formula  symmetry  system  theory  result
ordered InP₀.₈Sb₀.₂  Cm  uniaxially strained by +1% along [100]  PBEsol  strain energy Es 0.750 meV per atom; uniaxial stress (tension positive) 0.899 GPa
Na₂GeCl₄  Cmmm  -  LDA  harmonic mean of the directional hole effective masses 1.624 m₀; isotropic shear modulus μ (Hill approximation) 12.06 GPa; aggregate Young's modulus Y (VRH) 30.47 GPa; Γ-point frequency of the computational cell's topmost phonon branch 236.2 cm^-1; polycrystalline Poisson's ratio ν (Hill average) 0.264; isotropic aggregate VP 3.743 km/s